- AlIn$_{3}$O$_{6}$ in R3, no. 146: r2SCAN (remark: doubtful: it includes the strain energy of another functional's geometry) ΔE$_{mix}$ vs. R-3c In$_{2}$O$_{3}$ and R-3c Al$_{2}$O$_{3}$ 46.16 meV per atom